DFT results

When AlClI2 adsorbed on the Al/Cu-terminated (101) surface of θ-CuAl2 is calculated with RPBE//rev-vdW-DF2 (remark: the same calculation in rev-vdW-DF2 missed its lab check; some starts fell apart, so it may be short-lived), the binding energy to the surface (negative if bound) is -0.92 eV and the E_f (vs. Al(s), HCl(g), HI(g), H2(g)) is -3.66 eV.
When random substitution of aluminum by germanium in cubic Al (aluminum) [Fm-3m, cubic] (defect-to-lattice-site ratio 12.0:100, frozen ions, orientationally averaged) is calculated with PBEsol + Kubo-Greenwood, the residual resistivity ρ_0 is 6.4 μΩ·cm and the residual resistivity per unit defect concentration is 0.53 μΩ cm per % of sites.
When B bound to a monovacancy in cubic Ta (tantalum) [Im-3m, cubic] (boron with 9 Ta in its first coordination shell) is calculated with r2SCAN (remark: rough, from a coarse k-mesh), the relaxation volume is -8.3 Å^3.
When the reaction Si-O + CH3OH → Si-OCH3 + H-O of one molecule with one Si-O bond in amorphous Zn2SiO4 (at one 1.66 Å bond picked for a low transition state and for a low product, with the attacked Si bonded to 4 O, and the leaving O to 1 Si and 2 Zn at angles of 125° and 130° to the bond) is calculated with r²SCAN+rVV10 (remark: a learned potential made the glass; other bonds change too; includes a settling of the glass itself), the change in zero-point energy on reaction (from the free molecule and the empty glass) is 0.09 eV.